[r²SCAN] ZrCuSiAs-type CaFeAsF: rms displacement at 298 K (F, c) = 0.105 Å, rms displacement at 298 K (F, perpendicular to c) = 0.093 Å
[r²SCAN] VNiSi (space group Pnma, No. 62): rms displacement at 298 K (V, a) = 0.061 Å, rms displacement at 298 K (V, b) = 0.070 Å, rms displacement at 298 K (V, c) = 0.064 Å, rms displacement at 298 K (Ni, a) = 0.063 Å, rms displacement at 298 K (Ni, b) = 0.062 Å, rms displacement at 298 K (Ni, c) = 0.060 Å
[r²SCAN] magnesium hafnate (space group R-3, No. 148): rms displacement at 298 K (Mg, c) = 0.074 Å, rms displacement at 298 K (Mg, perpendicular to c) = 0.073 Å, rms displacement at 298 K (Hf, c) = 0.061 Å, rms displacement at 298 K (Hf, perpendicular to c) = 0.058 Å, rms displacement at 298 K (O, c) = 0.074 Å, rms displacement at 298 K (O, perpendicular to c) = 0.071 Å
[r²SCAN+rVV10] C4H4CoN2O6V2 (space group C2/c, No. 15): rms displacement at 298 K (N, a) = 0.100 Å, rms displacement at 298 K (N, b) = 0.109 Å, rms displacement at 298 K (N, c) = 0.129 Å, rms displacement at 298 K (H, a) = 0.186 Å, rms displacement at 298 K (H, b) = 0.146 Å, rms displacement at 298 K (H, c) = 0.276 Å
[r²SCAN] La3ScS6 (space group Pnnm): rms displacement at 298 K (S, a) = 0.089 Å, rms displacement at 298 K (S, b) = 0.089 Å, rms displacement at 298 K (S, c) = 0.088 Å
[r²SCAN] Cu2InF6 (space group Pnnm, No. 58): rms displacement at 298 K (F, a) = 0.149 Å, rms displacement at 298 K (F, b) = 0.129 Å, rms displacement at 298 K (F, c) = 0.133 Å
[r²SCAN] Y3IrO6 (space group R-3, No. 148): rms displacement at 298 K (Y, c) = 0.080 Å, rms displacement at 298 K (Y, perpendicular to c) = 0.065 Å, rms displacement at 298 K (Ir, c) = 0.065 Å, rms displacement at 298 K (Ir, perpendicular to c) = 0.052 Å, rms displacement at 298 K (O, c) = 0.092 Å, rms displacement at 298 K (O, perpendicular to c) = 0.076 Å
[r²SCAN+rVV10] Ba2Sr2P2O (space group I4/mmm): rms displacement at 298 K (O, c) = 0.155 Å, rms displacement at 298 K (O, perpendicular to c) = 0.079 Å
[r²SCAN+rVV10] Sr4GeTe5 (space group I4, No. 79): rms displacement at 298 K (Sr, c) = 0.116 Å, rms displacement at 298 K (Sr, perpendicular to c) = 0.115 Å, rms displacement at 298 K (Ge, c) = 0.135 Å, rms displacement at 298 K (Ge, perpendicular to c) = 0.202 Å, rms displacement at 298 K (Te, c) = 0.115 Å, rms displacement at 298 K (Te, perpendicular to c) = 0.115 Å
[r²SCAN+rVV10] palladium(IV) oxide (space group P63mc, No. 186): rms displacement at 298 K (Pd, c) = 0.092 Å, rms displacement at 298 K (Pd, perpendicular to c) = 0.050 Å, rms displacement at 298 K (O, c) = 0.097 Å, rms displacement at 298 K (O, perpendicular to c) = 0.069 Å
[r²SCAN+U] InCrTeO6 (space group P-31c, No. 163): rms displacement at 298 K (O, c) = 0.075 Å, rms displacement at 298 K (O, perpendicular to c) = 0.069 Å
[r²SCAN] La(CN2)Cl (space group P21/m, No. 11): rms displacement at 298 K (La, a) = 0.085 Å, rms displacement at 298 K (La, b) = 0.072 Å, rms displacement at 298 K (La, c) = 0.084 Å, rms displacement at 298 K (C, a) = 0.074 Å, rms displacement at 298 K (C, b) = 0.089 Å, rms displacement at 298 K (C, c) = 0.090 Å
[r²SCAN] Hf2TiO6 (space group P42/mnm): rms displacement at 298 K (Hf, c) = 0.055 Å, rms displacement at 298 K (Hf, perpendicular to c) = 0.069 Å, rms displacement at 298 K (Ti, c) = 0.060 Å, rms displacement at 298 K (Ti, perpendicular to c) = 0.075 Å, rms displacement at 298 K (O, c) = 0.067 Å, rms displacement at 298 K (O, perpendicular to c) = 0.077 Å
[r²SCAN+U] β-chromium(III) oxyhydroxide (space group Pmn21, No. 31): rms displacement at 298 K (Cr, a) = 0.053 Å, rms displacement at 298 K (Cr, b) = 0.054 Å, rms displacement at 298 K (Cr, c) = 0.052 Å, rms displacement at 298 K (O, a) = 0.065 Å, rms displacement at 298 K (O, b) = 0.064 Å, rms displacement at 298 K (O, c) = 0.063 Å
[r²SCAN+U] ScCrTeO6 (space group P-31c, No. 163): rms displacement at 298 K (Sc, c) = 0.061 Å, rms displacement at 298 K (Sc, perpendicular to c) = 0.065 Å, rms displacement at 298 K (Cr, c) = 0.064 Å, rms displacement at 298 K (Cr, perpendicular to c) = 0.051 Å, rms displacement at 298 K (Te, c) = 0.055 Å, rms displacement at 298 K (Te, perpendicular to c) = 0.048 Å
[r²SCAN] GeRuS (space group Pmn21, No. 31): rms displacement at 298 K (S, a) = 0.063 Å, rms displacement at 298 K (S, b) = 0.062 Å, rms displacement at 298 K (S, c) = 0.058 Å